Computed values

When CoIn₂ in No. 123 is calculated with WC, the N(E) within ~0.2 eV of E_F is 0.685 states/eV per atom and the average band velocity magnitude at E_F is 4.774 10⁵ m/s.